DFT results

methylated amorphous SiO2 (a model of SiOCH), with 2.8 Si-CH3 and 1.4 OH per nm², reaction O-H* + Ta(NtBu)(NMe2)3 → O-Ta(NtBu)(NMe2)2* + HNMe2 (Ta(NtBu)(NMe2)3 = (tert-butylimido)tris(dimethylamido)tantalum) at a full inhibitor layer of (dimethylamino)trimethylsilane (bound by SiMe3(NMe2) + H* → SiC3H9* + C2H7N; 0.7 per nm²), 1.45 nm² cell by r2SCAN+rVV10 (remark: one patch of a glass that a learned potential made; the slab may have a lower form) → reacting H-N distance at the transition state 1.27 Å, reacting Ta-O distance at the transition state 3.02 Å, reacting O-H distance at the transition state 1.21 Å, reacting Ta-N distance at the transition state 2.16 Å
amorphous HfO₂ surface with an OH density of 6.7 nm⁻², reaction O-H* + HfCp(NMe2)3 → O-Hf(C5H5)(NMe2)2* + HNMe2 (HfCp(NMe2)3 = (cyclopentadienyl)tris(dimethylamido)hafnium) at a full inhibitor layer of hexanethiol (bound by HexSH + OH* → C6H13S* + H2O; 4.2 per nm²), less one molecule per cell,, 1.19 nm² surface unit cell by r2SCAN+rVV10 (remark: a surface atom is drawn up, over an unknown barrier; an unconfirmed saddle; one patch of a glass that a learned potential made) → reacting H-N distance at the transition state 1.15 Å, reacting Hf-O distance at the transition state 3.23 Å, reacting O-H distance at the transition state 1.37 Å, reacting Hf-N distance at the transition state 2.17 Å
hydroxylated (1̄11) surface of monoclinic ZrO₂, with 4.5 bridging OH groups per nm², reaction O-H* + Zr(NMe2)4 → O-Zr(NMe2)3* + HNMe2 (Zr(NMe2)4 = tetrakis(dimethylamido)zirconium) at a full inhibitor layer of (dimethylamino)trimethylsilane (bound by SiMe3(NMe2) + H* → SiC3H9* + C2H7N; 3.0 per nm²), less one molecule per cell,, 1.33 nm² surface unit cell by r2SCAN+rVV10 (remark: an unconfirmed saddle) → reacting H-N distance at the transition state 1.81 Å, reacting Zr-O distance at the transition state 2.21 Å, reacting O-H distance at the transition state 0.99 Å, reacting Zr-N distance at the transition state 2.51 Å
amorphous Si₃N₄ with surface densities of 4.3 NH₂ and 4.3 NH per nm², reaction N-H* + Hf(NMe2)4 → N-Hf(NMe2)3* + HNMe2 (Hf(NMe2)4 = tetrakis(dimethylamido)hafnium) at a full inhibitor layer of butanoic acid (bound by nPrCOOH + NH2* → C4H7O2* + NH3; 4.3 per nm²), less one molecule per cell,, 1.16 nm² surface unit cell by r2SCAN+rVV10 (remark: an unconfirmed saddle; one patch of a glass that a learned potential made; the slab has a lower form) → reacting H-N distance at the transition state (shortest of 4) 1.02 Å, reacting H-N distance at the transition state (longest of 4) 4.57 Å, reacting Hf-N distance at the transition state (shorter of two) 2.26 Å, reacting Hf-N distance at the transition state (longer of two) 2.57 Å